Calculated properties

compound  symmetry  method  spin polarization of the current (negative for minority spin) [%]  smallest principal plasma frequency [eV]  max. eigenvalue of the ω_p tensor [eV]  resistivity–mean free path product [10⁻¹⁶ Ω m²]  (ρλ)_min (best transport axis) [10⁻¹⁶ Ω m²]  worst-axis ρλ product [10⁻¹⁶ Ω m²]
ZrTa2N  P4/nmm  r2SCAN  0.00  3.84  4.84  11.6  10.6  14.4
ScPt2Si  Cmcm  r2SCAN  0.00  2.87  5.00  22.5  13.2  35.4
Li6TlPb3  P21/m, monoclinic  r2SCAN  0.00  3.12  3.94  27.4  22.3  34.5
Pt2Si  I4/mmm, tetragonal  r2SCAN  0.00  6.21  9.22  10.9  6.4  16.9
Er2Ni2Sn  P4/mbm, tetragonal  r2SCAN  0.00  3.39  5.45  14.7  9.8  19.7
ZrNb3C4  R-3m, rhombohedral  r2SCAN  0.00  5.27  5.60  10.9  10.5  11.7
TiTa5C3  C2/m  r2SCAN  0.00  3.39  5.01  14.3  9.9  20.2